DFT results

According to r2SCAN+rVV10, t-ZrO₂:Dy (P42/nmc) with 6.25% Dy on the cation sublattice and 1.56% charge-compensating V_O on the O sublattice (0 GPa, Zr₃₀Dy₂O₆₃ quasirandom supercell, single configuration) has a mean Bader charge of Dy of 2.22 e, a mean Bader charge of Zr of 2.69 e and a mean Bader charge of O of -1.35 e.